NaLiO8Cl2 [Amm2] by PBE -> b 6.810 Å, density 2.309 g/cc, average nearest-neighbor distance 1.595 Å, shortest Li nearest-neighbour distance 2.213 Å